Computed values

Within rev-vdW-DF2, an ordered monolayer of the phosphonic acid C18H39O3P (R-PO(OH)2 → RPO3H* + ½ H2, R = octadecyl) on clean Pt(111) (remark: not checked against measurements; a small difference, which magnifies errors; at one density or more, includes a rearrangement of the surface) is found to have a reaction energy per added molecule (on going from 4.28 to 5.00 per nm², negative if favourable) of -2.0 eV. Within r2SCAN with HSE06 band edges, an interstitial Mn atom in orthorhombic PbZrO3 (remark: a lower state may be missing) is found to have a zero phonon line (hole capture at charge +2) of 2.51 eV, a relaxation energy (hole capture at charge +2) of 0.57 eV, a mean phonon energy (hole capture at charge +2) of 49 meV, a classical barrier to nonradiative capture (hole capture at charge +2) of 1.65 eV and an emission width at 300 K (hole capture at charge +2) of 0.46 eV.